1. Ni₇Sn (P-6m2): GAM (remark: doubtful) volume 12 Å³ per atom
2. B1 zinc sulfide: TPSS DOS within ~0.2 eV of EF 0.136 states/eV per atom
3. K₂Au (P6/mmm), in the K₂Cu lattice: PBEsol C44 1.22 GPa
4. KLaSn₂O₆ (P4/mmm), [100] axis strained uniaxially by -1.2%: SCAN electron effective mass m* 0.24 m_e